PET-OMat-S (machine-learned potential) run on VIr2Zn in #123, +1% biaxial strain in the (001) plane (remark: without LO-TO splitting) finished: highest-frequency Γ mode without LO–TO splitting = 272 cm⁻¹
r2SCAN+rVV10 run on ScNiF6 in #148, at 6 GPa finished: V/N = 11.0 Å³/atom
GFN1-xTB (tight binding) run on Al4PAs3 in Pmm2 finished: lowest zone-centre optic mode frequency (negative when imaginary) = 58.13 cm⁻¹
PET-MAD-S 1.6 (machine-learned potential) run on Na2PbGeTe3Se in Cm finished: polycrystalline transverse sound velocity = 0.982 km s⁻¹, Debye temperature from elastic wave velocities = 106.1 K
BLYP run on Fe2CoPd in #65 finished: magnetic moment = 1.86 Bohr magnetons per atom
r²SCAN run on ordered Cd0.6Zn0.4Se0.8Te0.2 in #8, at 4 GPa (remark: without LO-TO splitting) finished: highest-frequency Γ mode without LO–TO splitting = 238 cm⁻¹
r²SCAN run on ordered In0.75Al0.25Sb0.75As0.25 in #25 (remark: doubtful: the gap is so narrow that the bands may be inverted) finished: harmonic mean of the directional hole effective masses = 0.308 m₀
HSE run on CrFeCoSn in #216 finished: DOS within ~0.2 eV of EF = 0.184 states/eV per atom, spin polarization near the Fermi level = 56.36 %, highest spin magnetic moment among all atomic sites = 3.897 μ_B
GGA-PBEsol run on Ta2RuAl3 in R-3m, on the lattice of Hf2RuAl3 finished: (ρλ)_c = 17.85 10⁻¹⁶ Ω m²
r²SCAN run on full-Heusler Co2FeAl, -1.2% uniaxial strain along [001] (remark: without LO-TO splitting) finished: highest-frequency Γ mode without LO–TO splitting = 367 cm⁻¹
r²SCAN run on La2CuGeAl6 in #99 finished: ab-plane electron-phonon resistivity at 300 K = 44.14 uOhm cm, phonon-limited electrical resistivity ρc at 300 K = 30.70 uOhm cm, EPC constant λ = 0.389, mean free path of electrons at 300 K = 5.936 nm
LDA run on Ga7As4Sb3 in R3m (remark: doubtful: it includes the strain energy of another functional's geometry) finished: ΔEf = -0.21 eV per atom
HSE run on SnSiC in Imm2 finished: calculated electronic band gap = 0.00 eV
GW (G₀W₀@r2SCAN) run on GaAlSe3 in Cc, on the lattice of GaAlS3 finished: calculated electronic band gap = 2.54 eV
HSE06+BSE run on AlB3N4 in #8, +1.6% uniaxial strain along [100] finished: lowest direct exciton binding energy = 0.393 eV, energy of the first bright exciton = 4.019 eV, n_BSE(589 nm) = 2.268
PET-MAD-S 1.6 (machine-learned potential) run on L12 Pt3Ti in #221 finished: lowest zone-centre optic mode frequency (negative when imaginary) = 103.5 cm⁻¹